Computed values

* Co3V2O8 (space group Cmc21): r²SCAN+U bulk modulus divided by modulus of rigidity 2.19, longitudinal elastic wave velocity (vl) 6.71 km s⁻¹, sound velocity vT (shear mode) 3.57 km s⁻¹, Debye-averaged speed of sound 3.99 km s⁻¹, θ_Debye 533 K, minimum lattice contribution to the thermal conductivity 1.6 W/(m K)